According to r2SCAN, Hf2GeSb (#160) has a theoretical fundamental gap including spin–orbit effects of 0.00 eV.

According to r2SCAN+rVV10, Mn2TaTe6 (#12) has a mean Mn Bader volume of 12.5 Å³, a mean Ta Bader volume of 15.7 Å³ and a mean Te Bader volume of 34.1 Å³.

At the r2SCAN level, CuCd2InS4 (I-42m) shows a density of states effective mass for electrons of 0.12 m0, an electron effective density of states (Nc) at room temperature of 1e+18 per cm³, an energy of the next conduction band above the lowest one of 2.06 eV, an effective hole mass of 1.3 m0, a hole DOS effective mass of 1.6 m0 and a valence-band effective DOS at room temperature of 5.3e+19 per cm³.

According to r2SCAN, BaBiO(BO3) (#62) has a G-modulus of 30.6 GPa, an E-modulus of 77.3 GPa, a Poisson's ratio ν of 0.26, a ρ of 6.46 g cm⁻³, a bulk modulus B of 50.6 GPa and a universal anisotropy index (5G_V/G_R + K_V/K_R − 6) of 1.1.